First-principles data

Within PBEsol, the Fe(Ti) defect (site 2 of 2) in orthorhombic CHfN₂Ti₂ (Imm2) (1 out of 10) is found to have a lattice constant a of 3.086 Å, a lattice constant b of 4.319 Å, a lattice constant c of 9.267 Å, a mean distance from the doped site to its 6 nearest neighbours of 2.215 Å and a change in volume per atom of -0.023 %.